DFT results

* CoNi3Pt4 in I4/mmm: r2SCAN density of states within about 0.2 eV of the Fermi level 0.900 states/eV per atom, spin polarisation near the Fermi level -60.85 %, largest spin moment on one atom 2.176 μB
* intermetallic W2CoAl3 in #166, +1.5% biaxial strain in the (0001) plane: r2SCAN density of states within about 0.2 eV of the Fermi level 0.285 states/eV per atom, energy relative to the unstrained cell 7.856 meV/atom, mean in-plane stress, positive in tension 6.252 GPa
* scandium hafnium gold silicide ScHfAu4Si2 in #38, on the lattice of ScHfPt4Si2: LDA density of states within about 0.2 eV of the Fermi level 0.319 states/eV per atom
* MnP-type zirconium monotelluride in #62, at 1 GPa: LAK density of states within about 0.2 eV of the Fermi level 0.379 states/eV per atom
* infinite-layer SrCuO2 in #123: PBEsol+SOC density of states within about 0.2 eV of the Fermi level 0.182 states/eV per atom, mean Fermi velocity 6.651 10⁵ m/s
* intermetallic NbMo3 in #11: PBEsol density of states within about 0.2 eV of the Fermi level 0.753 states/eV per atom
* intermetallic NbRuCo4 in #216: rMS-RPBEl density of states within about 0.2 eV of the Fermi level 0.952 states/eV per atom, spin polarisation near the Fermi level -46.88 %, largest spin moment on one atom 1.684 μB
* intermetallic Ni2CoAl3 in #123: r2SCAN density of states within about 0.2 eV of the Fermi level 0.452 states/eV per atom
* Sc2GeO2 in #139: BLYP density of states within about 0.2 eV of the Fermi level 0.281 states/eV per atom
* intermetallic Sr2Ni6Sn in #12, -1% uniaxial strain along [100]: HSE06 density of states within about 0.2 eV of the Fermi level 0.293 states/eV per atom, energy relative to the unstrained cell 0.186 meV/atom, uniaxial stress, positive in tension -0.535 GPa
* zinc silicide Zn8Si in #139, on the lattice of Cu8Si: r2SCAN (remark: doubtful: the k-mesh, or the interpolation on it, may be too coarse) density of states within about 0.2 eV of the Fermi level 0.231 states/eV per atom
* aluminum molybdenum nitride AlMoN2 in #164, on the lattice of CrMoN2: PBEsol density of states within about 0.2 eV of the Fermi level 0.263 states/eV per atom, mean Fermi velocity 6.275 10⁵ m/s
* AlGa4NAs4 in #160: optB88-vdW density of states within about 0.2 eV of the Fermi level 0.040 states/eV per atom
* CrCo in P-6m2: mBEEF density of states within about 0.2 eV of the Fermi level 1.203 states/eV per atom, mean Fermi velocity 3.153 10⁵ m/s, energy relative to the P4/mmm structure 125.1 meV/atom
* intermetallic Ru3Mo3Ni2 in #99: LDA density of states within about 0.2 eV of the Fermi level 0.770 states/eV per atom
* intermetallic Rh2Cu3 in #166: PBEsol+SOC density of states within about 0.2 eV of the Fermi level 0.868 states/eV per atom
* vanadium germanide V5Ge in #189, on the lattice of Ti5Ge: PBEsol density of states within about 0.2 eV of the Fermi level 1.649 states/eV per atom
* BaIn4Sb2 in C2/m, +0.75% shear strain between [001] and [010]: PBEsol density of states within about 0.2 eV of the Fermi level 0.307 states/eV per atom, energy relative to the unstrained cell 0.111 meV/atom, shear stress 0.164 GPa
* Co2O3 in Cmcm: r2SCAN (remark: not the ground state; doubtful) density of states within about 0.2 eV of the Fermi level 0.428 states/eV per atom
* Sc4IrAg2Zn in R-3m, at 4 GPa: PBEsol density of states within about 0.2 eV of the Fermi level 0.706 states/eV per atom
* MnNiSeS in Pmm2: rev-vdW-DF2 density of states within about 0.2 eV of the Fermi level 0.561 states/eV per atom, mean Fermi velocity 2.978 10⁵ m/s
* Hf2OBr5 in #139: WC density of states within about 0.2 eV of the Fermi level 0.312 states/eV per atom
* gold nickel arsenide Au5NiAs in #123: LAK density of states within about 0.2 eV of the Fermi level 0.521 states/eV per atom
* intermetallic MgTaRuPt in #216: r2SCAN density of states within about 0.2 eV of the Fermi level 0.744 states/eV per atom, mean Fermi velocity 3.468 10⁵ m/s